{"formula": "ScBi2S4Br", "sg": "C2/m", "xc": "DFT-PBEsol", "remark": "doubtful: it relaxed to a cell whose proportions differ from the given one's by over 8%", "compression modulus [GPa]": 44}
{"formula": "monoclinic CuAgGeS2Te", "sg": "Cm, #8", "xc": "PET-MAD-S 1.6 (machine-learned potential)", "compression modulus [GPa]": 57}
{"formula": "orthorhombic K2NaI2Br", "sg": "Immm, #71", "xc": "DFT-PBEsol", "compression modulus [GPa]": 14}
{"formula": "rhombohedral CoAl", "sg": "R-3m, #166", "xc": "DFT-r2SCAN", "compression modulus [GPa]": 200, "lab value": "CoAl (CsCl type, Pm-3m): bulk modulus = 162 GPa"}
{"formula": "cubic IrRhCdGa", "sg": "F-43m, #216", "xc": "PET-OMAD-S (machine-learned potential)", "compression modulus [GPa]": 196}
{"formula": "tetragonal AgHg2GaSe4", "sg": "I-42m, #121", "xc": "DFT-PBEsol", "compression modulus [GPa]": 56}
{"formula": "hexagonal TaZrCGe", "sg": "P-6m2, #187", "xc": "MACE-MPA-0 (machine-learned potential)", "compression modulus [GPa]": 191}
{"formula": "monoclinic Co2CuAl5", "sg": "Pm, #6", "xc": "MACE-MPA-0 (machine-learned potential)", "compression modulus [GPa]": 135}
{"formula": "hexagonal CuCo5", "sg": "P-62m, #189", "xc": "DFT-r2SCAN", "compression modulus [GPa]": 214}
{"formula": "orthorhombic Co4MnNi3B4", "sg": "Amm2, #38", "xc": "SevenNet-0 (machine-learned potential)", "compression modulus [GPa]": 226}
{"formula": "cubic ZrNbMoCu", "sg": "F-43m, #216", "xc": "DFT-HSE06", "compression modulus [GPa]": 169}
{"formula": "Cd5S2Se2Te", "sg": "Imm2", "xc": "DFT-PBEsol", "compression modulus [GPa]": 53}
{"formula": "hexagonal MnAuGa", "sg": "P63/mmc, #194", "xc": "PET-OMat-S (machine-learned potential)", "compression modulus [GPa]": 96}
{"formula": "cubic Ca6ZrS8", "sg": "Fm-3m, #225", "xc": "PET-OMat-S (machine-learned potential)", "compression modulus [GPa]": 51}
{"formula": "Mg2PtZn3", "sg": "R-3m", "xc": "DFT-HSE06", "compression modulus [GPa]": 95}
{"formula": "Cs2TiI2Br4", "sg": "I4/mmm", "xc": "DFT-PBEsol", "compression modulus [GPa]": 11}
{"formula": "triclinic Sc4La3BiO12", "sg": "P1, #1", "xc": "DFT-r2SCAN", "compression modulus [GPa]": 136}
{"formula": "monoclinic Ba4Cd2Bi3As", "sg": "Cm, #8", "xc": "MACE-MPA-0 (machine-learned potential)", "compression modulus [GPa]": 24}
{"formula": "orthorhombic Ba2SnO4", "sg": "Pbam, #55", "xc": "PET-OMat-S (machine-learned potential)", "compression modulus [GPa]": 88}
{"formula": "rhombohedral Mo2CrMn3", "sg": "R-3m, #166", "xc": "DFT-PBEsol", "compression modulus [GPa]": 299}
{"formula": "rhombohedral In7PAs5Sb", "sg": "R3m, #160", "xc": "PET-OMat-S (machine-learned potential)", "compression modulus [GPa]": 47}
{"formula": "orthorhombic Ru2CuAl3", "sg": "Amm2, #38", "xc": "DFT-HSE06", "compression modulus [GPa]": 177}
{"formula": "IrSiGe", "sg": "Pmn21", "xc": "PET-OMat-S (machine-learned potential)", "compression modulus [GPa]": 148}
{"formula": "tetragonal CuSc3As2Te2", "sg": "P-4m2, #115", "xc": "DFT-PBEsol", "compression modulus [GPa]": 56}
{"formula": "orthorhombic HfTa2C3", "sg": "Immm, #71", "xc": "DFT-PBEsol", "compression modulus [GPa]": 313}
{"formula": "LaCo2Ga2", "sg": "I4/mmm", "xc": "DFT-PBEsol", "compression modulus [GPa]": 107}
{"formula": "tetragonal ZrTaSi", "sg": "I4/mmm, #139", "xc": "PET-OMAD-S (machine-learned potential)", "compression modulus [GPa]": 150}
{"formula": "monoclinic Ba3SrHf2Se8", "sg": "C2, #5", "xc": "DFT-PBEsol", "compression modulus [GPa]": 28}
{"formula": "monoclinic SbScSeSTe", "sg": "Cm, #8", "xc": "SevenNet-l3i5+D3(BJ) (machine-learned potential)", "compression modulus [GPa]": 38}
{"formula": "monoclinic KNaTl2Br4", "sg": "P2/m, #10", "xc": "MACE-MPA-0 (machine-learned potential)", "compression modulus [GPa]": 18}
{"formula": "monoclinic Ag3SiF7", "sg": "Cm, #8", "xc": "DFT-PBEsol", "compression modulus [GPa]": 38}
{"formula": "tetragonal W2RhCu", "sg": "I4/mmm, #139", "xc": "MACE-MPA-0 (machine-learned potential)", "compression modulus [GPa]": 307}